We ran transition-state theory on optB88-vdW//r2SCAN+rVV10 on the reaction O-H* + Ir(MeCp)(chd) → O-Ir(MeCp)(chd·H)* (Ir(MeCp)(chd) = (1,3-cyclohexadiene)(methylcyclopentadienyl)iridium) at a full inhibitor layer of (dimethylamino)trimethylsilane (bound by SiMe3(NMe2) + H* → SiC3H9* + C2H7N; 2.8 per nm²) on a-SiO₂ with an OH site density of 4.1 sites/nm² (supercell area 1.45 nm², p_gas = 10 Pa) (remark: not checked against measurements; from a constrained structure, not a true saddle; one patch of a glass that a learned potential made; the slab has a lower form; with estimated vibrations) and found that its decadic logarithm of the rate coefficient in s⁻¹ for reaction out of the adsorbed state at 250 °C is -39.8.
We ran r2SCAN+rVV10 on the reaction [C6H5O3P]H* + MoCl5 → [C6H5O3P]MoCl4* + HCl at a full inhibitor layer of phenylphosphonic acid (bound by PhPO3H2 → PC6H6O3* + ½ H2; 2.0 per nm²) on bare W(110) (1.48 nm² cell) and found that its qB(reacting O, TS) from Bader charge analysis is -1.47 e, its qB(reacting H, TS) from Bader charge analysis is 0.52 e, its qB(reacting Mo, TS) from Bader charge analysis is 1.94 e and its qB(reacting Cl, TS) from Bader charge analysis is -0.50 e.
When the reaction MoCl5 → MoCl4* + Cl* at a full inhibitor layer of phenylphosphonic acid (bound by PhPO3H2 → PC6H6O3* + ½ H2; 2.0 per nm²), less one molecule per cell, on clean molybdenum (110) surface (supercell area 1.54 nm², p_gas = 10 Pa) is calculated with transition-state theory on r2SCAN+rVV10 (remark: not checked against measurements; the product can fall back, so it assumes a further step that takes 1 s; with estimated vibrations), the lg(r_net / s⁻¹) per site, competing pathways excluded, T = 250 °C is -0.8, the lg(r_net / s⁻¹) per site, competing pathways excluded, T = 400 °C is -0.6 and the lg(r_net / s⁻¹) per site, competing pathways excluded, T = 550 °C is -0.5.
We ran optB88-vdW//r2SCAN+rVV10 on the reaction [C5H7O2]* + Ru(tmm)(CO)3 → [C5H7O2]Ru(tmm)(CO)2* + CO (Ru(tmm)(CO)3 = tricarbonyl(trimethylenemethane)ruthenium) at a full inhibitor layer of acetylacetone (enol) (bound by Hacac + OH* → C5H7O2* + H2O; 2.5 per nm²) on disordered RuO₂ layer on Ru(0001), with 3.8 OH per nm² (a model of ruthenium's native oxide) (1.57 nm² periodic slab model) (remark: not checked against measurements; its electronic state is in doubt; one patch of a glass that a learned potential made) and found that its ETS − E(separated reactants) is 0.36 eV, its barrier height measured from the adsorbed state is 1.53 eV, its ΔE, separated reactants → adsorbed products is -0.04 eV and its E(separated products) − E(separated reactants) is 0.39 eV.
When MoO2Cl2 adsorbed on a full inhibitor layer of butylphosphonic acid (bound by BuPO3H2 → PC4H10O3* + ½ H2; 5.4 per nm²), less one molecule per cell, on clean cobalt (0001) surface (1.47 nm² periodic slab model) is calculated with optB88-vdW//r2SCAN+rVV10 (remark: not checked against measurements; it binds more strongly between the inhibitors), the adsorption energy of the intact molecule, negative when bound is -0.91 eV.
When hydridodimethylaluminium adsorbed on a full inhibitor layer of aniline (bound by aniline → C6H6N* + ½ H2; 5.4 per nm²), less one molecule per cell, on clean copper (111) surface (1.48 nm² periodic slab model) is calculated with transition-state theory on r2SCAN+rVV10 (remark: not checked against measurements; with estimated vibrations), the Ea(molecular desorption, 250 °C) in the Arrhenius rate law is 0.52 eV, the log10 A (s⁻¹), molecular desorption, 250 °C is 16.3, the lg(k_des/s⁻¹), molecular desorption, T = 150 °C is 10.1, the lg(k_des/s⁻¹), molecular desorption, T = 250 °C is 11.3 and the lg(k_des/s⁻¹), molecular desorption, T = 350 °C is 12.1.
When the reaction [C4H9S]* + LaCp3 → C5H5* + [C4H9S]La(C5H5)2 (LaCp3 = tris(cyclopentadienyl)lanthanum) at a full inhibitor layer of butanethiol (bound by BuSH + OH* → C4H9S* + H2O; 3.3 per nm²), less one molecule per cell, on amorphous HfO2 with 6.7 OH per nm² (1.19 nm² cell) is calculated with HSE06-D3(BJ)//r2SCAN+rVV10 (remark: not checked against measurements; one patch of a glass that a learned potential made), the E(separated products) − E(separated reactants) is 2.17 eV.
When H2 adsorbed on amorphous MoO3 with 4.1 OH per nm² (a model of molybdenum's native oxide), carrying the product of O-H* + Ru(EtCp)(NC4H4) → O-Ru(EtCp)* + pyrrole (supercell area 1.46 nm², p_gas = 10 Pa) is calculated with transition-state theory on optB88-vdW//r2SCAN+rVV10 (remark: not checked against measurements; one patch of a glass that a learned potential made; the precursor's own reaction is doubtful), the log10 of the equilibrium fractional coverage by the intact molecule at 250 °C, ignoring reactions is -7.0.
We ran transition-state theory on r2SCAN+rVV10 on the reaction [C6H5N]* + Hf(NMe2)4 → NMe2* + [C6H5N]Hf(NMe2)3 (Hf(NMe2)4 = tetrakis(dimethylamido)hafnium) at a full inhibitor layer of aniline (bound by aniline → C6H6N* + ½ H2; 4.0 per nm²), less one molecule per cell, on Ru(0001) with a (2×2) overlayer of 0.25 ML O in hcp hollow sites (supercell area 1.76 nm², p_gas = 10 Pa) (remark: not checked against measurements; the top may be a constrained point on the way into the layer; with estimated vibrations) and found that its log₁₀ of the Arrhenius prefactor for the surface reaction starting from the adsorbed state, in s⁻¹, at 250 °C is 9.7 and its decadic logarithm of the rate coefficient in s⁻¹ for reaction out of the adsorbed state at 250 °C is -11.9.
We ran r2SCAN+rVV10 on the reaction N-H* + Ni(dmap)2 → N-Ni(dmap)* + Hdmap (Ni(dmap)2 = bis(1-dimethylamino-2-propoxo)nickel) on a-Si₃N₄ slab terminated by NH₂ (4.3 nm⁻²) and NH (4.3 nm⁻²) (2.33 nm² periodic slab model) (remark: not checked against measurements; its edge-sharing tetrahedra may be unusually reactive; one patch of a glass that a learned potential made; the slab has a lower form) and found that its E(separated products) − E(separated reactants) is 0.91 eV and its ΔE, separated reactants → separated products, annealed surface is 0.62 eV.
We ran transition-state theory on rev-vdW-DF2//r2SCAN+rVV10 (no better than guessing on published processes) on the initial uptake of Mo(CO)6 with no inhibitor on bare TiC(100) versus amorphous SiO2 with 4.1 OH per nm² (precursor at 10 Pa) (remark: this method missed its lab check on sticking probabilities; first steps on ideal surfaces, not a film's selectivity; one patch of a glass that a learned potential made; the limits are for a further step that takes 1 s or no time; the slab has a lower form; this approach missed its lab check on selectivity; uptake on TiC(100) may be too low) and found that its lower-bound log₁₀ uptake-rate ratio, TiC(100)/SiO₂, at 150 °C is 5.8, its lower-bound log₁₀ uptake-rate ratio, TiC(100)/SiO₂, at 250 °C is 1.6, its lower-bound log₁₀ uptake-rate ratio, TiC(100)/SiO₂, at 350 °C is -1.3, its upper-bound log10 uptake-rate ratio TiC(100)/SiO₂ at 150 °C is 10.1, its upper-bound log10 uptake-rate ratio TiC(100)/SiO₂ at 250 °C is 7.8 and its upper-bound log10 uptake-rate ratio TiC(100)/SiO₂ at 350 °C is 6.3.
We ran transition-state theory on ωB97M-V//r2SCAN+rVV10 on the reaction Ru(chd)(CO)2* + H2 → Ru(chd)(CO)2(H2) (which leaves the surface) on amorphous Al2O3 with 7.2 OH per nm², carrying the product of Ru(chd)(CO)3 → Ru(chd)(CO)2* + CO (1.11 nm² cell, gas at 10 Pa) (remark: not checked against measurements; one patch of a glass that a learned potential made; the saddle may be that of another motion; the slab has a lower form) and found that its lg(r_net / s⁻¹) per site, competing pathways excluded, T = 150 °C is -4.1, its lg(r_net / s⁻¹) per site, competing pathways excluded, T = 250 °C is -2.5, its lg(r_net / s⁻¹) per site, competing pathways excluded, T = 350 °C is -1.4 and its lg(r_net / s⁻¹) per site, competing pathways excluded, T = 450 °C is -0.6.
We ran transition-state theory on r2SCAN+rVV10 on the reaction C4H4N* + H2 → pyrrole + H* at a full inhibitor layer of pyrrole (bound by pyrrole → C4H4N* + ½ H2; 3.9 per nm²) on clean (100)-oriented TiN surface (supercell area 1.78 nm², p_gas = 10 Pa) (remark: this method missed its lab check on layers' densities and losses; a lower path may exist) and found that its log10 of the backward rate constant (s⁻¹) at 250 °C is 8.2 and its log10 of the fraction of impinging molecules that react at 250 °C is -10.7.
When the reaction O-H* + Hf(MeCp)2Me(OMe) → O-Hf(MeCp)2Me* + MeOH (Hf(MeCp)2Me(OMe) = methoxo(methyl)bis(methylcyclopentadienyl)hafnium) on silicon (100)-(2×1) surface in which every dimer carries one OH group and one hydrogen atom (OH always on the same side of the row) (supercell area 1.18 nm², p_gas = 10 Pa) is calculated with transition-state theory on optB88-vdW//r2SCAN+rVV10 (remark: r2SCAN+rVV10 missed its lab check on sticking probabilities), the Arrhenius activation energy at 250 °C, relative to the adsorbed state is 0.41 eV, the decadic logarithm of the rate coefficient in s⁻¹ for reaction out of the adsorbed state at 250 °C is 7.6, the log10 of the backward rate constant (s⁻¹) at 250 °C is 6.4 and the log10 of the fraction of impinging molecules that react at 250 °C is -1.8.
When the reaction MoCl5 → MoCl4* + Cl* on hydroxylated hexagonal La₂O₃(0001) slab with a surface OH concentration of 10.0 nm⁻² (1.20 nm² periodic slab model) is calculated with r2SCAN+rVV10 (remark: this method missed its lab check on barriers; a higher saddle may lie on the way; a lower path may exist; includes a rearrangement of the surface; other bonds change too; the slab has a lower form; the surface has many forms, and lower ones may exist), the barrier height measured from the adsorbed state is 0.32 eV.
We ran transition-state theory on optB88-vdW//r2SCAN+rVV10 on the reaction Ru(tmm)(CO)3 → Ru(tmm)(CO)2* + CO (Ru(tmm)(CO)3 = tricarbonyl(trimethylenemethane)ruthenium) at a full inhibitor layer of butylphosphonic acid (bound by BuPO3H2 + OH* → PC4H10O3* + H2O; 4.7 per nm²) on a-Ta₂O₅ with an OH site density of 4.7 sites/nm² (supercell area 1.27 nm², p_gas = 10 Pa) (remark: not checked against measurements; a structure isn't fully relaxed; from a constrained structure, not a true saddle; one patch of a glass that a learned potential made; other bonds change too; the final products' energy is unknown; the inhibitors move aside, over an unknown barrier; the slab has a lower form; with estimated vibrations) and found that its lg(r_net / s⁻¹) per site, competing pathways excluded, T = 150 °C is -109.8, its lg(r_net / s⁻¹) per site, competing pathways excluded, T = 250 °C is -89.0 and its lg(r_net / s⁻¹) per site, competing pathways excluded, T = 350 °C is -74.8.
We ran transition-state theory on rev-vdW-DF2//r2SCAN+rVV10 on the reaction O-H* + Ru(EtCp)2 → O-Ru(EtCp)* + EtCpH (Ru(EtCp)2 = bis(ethylcyclopentadienyl)ruthenium) at a full inhibitor layer of (dimethylamino)trimethylsilane (bound by SiMe3(NMe2) + H* → SiC3H9* + C2H7N; 3.3 per nm²), less one molecule per cell, on Si0.5Ge0.5(100), with OH on each dimer's Si and H on its Ge, on alternate sides of the row (1.22 nm² cell, gas at 10 Pa) (remark: not checked against measurements; one random arrangement of the alloy; with estimated vibrations) and found that its Arrhenius activation energy at 250 °C, relative to the adsorbed state is 2.20 eV, its decadic logarithm of the rate coefficient in s⁻¹ for reaction out of the adsorbed state at 250 °C is -8.8, its log10 of the backward rate constant (s⁻¹) at 250 °C is 12.8 and its log10 of the fraction of impinging molecules that react at 250 °C is -20.0.
We ran transition-state theory on optB88-vdW//r2SCAN+rVV10 on MoO2Cl2 adsorbed on a full inhibitor layer of aniline (bound by aniline + OH* → C6H6N* + H2O; 3.6 per nm²) on wurtzite CoO(0001) with 5.7 bridging OH per nm² (a model of cobalt's native oxide) (1.40 nm² cell, gas at 10 Pa) (remark: not checked against measurements; this method nearly closes the oxide's gap; with estimated vibrations) and found that its log10 of the equilibrium fractional coverage by the intact molecule at 400 °C, ignoring reactions is 0.0.